Simulation summary

Q: What does phonons alone in r²SCAN, at 300 K give for LiMgTi₂VC₂O₃ (#160) (spin-orbit: if heavy)?
A: The phonon contribution to the electrical resistivity at room temperature at the r2SCAN level, with any spin-orbit coupling (SOC) correction included is 77.38 μΩ-cm and the electron λ_mfp (300 K, r2SCAN, any SOC correction applied) is 3.7 nm.